DFT results

r²SCAN+rVV10 gives cesium manganese selenide (Cs2MnSe2) [Ibam] a ρ of 4.47 g/cc, a decomposition energy (negative if stable) of -35 meV atom⁻¹ and an atomisation energy per atom of 3.40 eV per atom.

r2SCAN meta-GGA predicts that silver aluminum sulfide (AgAl5S8) [F-43m] has a ρ of 3.20 g/cc, a decomposition energy (negative if stable) of 27 meV atom⁻¹ and an atomisation energy per atom of 4.29 eV per atom. As measured, Ag0.5Al2.5S4 (alloy, spinel, Fd-3m) has a density of 3.26 g/cm³ (X-ray density).